- N_O near the a-Al₂O₃/a-InGa₃Zn₂O₈ interface, layer: amorphous InGa₃Zn₂O₈, distance from interface 1: 6.3 Å, bonded atoms: 1 Ga + 2 In + 1 Zn: HSE06 (remark: one site in one model; a metastable level; the glass itself may hold the carrier; not converged with the cell's size; this method missed its lab check) defect level (+1/0) above E_V of a-InGa₃Zn₂O₈ 2.35 eV, energy from the +1/0 transition level up to the amorphous InGa₃Zn₂O₈ CBM 0.51 eV, defect level (+1/0) above E_V of a-Al₂O₃ 2.13 eV, energy from the +1/0 transition level up to the amorphous Al₂O₃ CBM 3.31 eV
- In on Hf's site near the interface of amorphous HfO2 on amorphous InGa3Zn2O8, 0.6 Å into the amorphous HfO2 from interface 2, at a site bonded to 6 O: r²SCAN (remark: one site in one model; includes a wider rearrangement of the stack; involves a charge at which the stack's own anions bond to each other; not converged with the cell's size; the same calculation in HSE06 missed its lab check) defect level (+1/-1) above E_V of a-InGa₃Zn₂O₈ 0.64 eV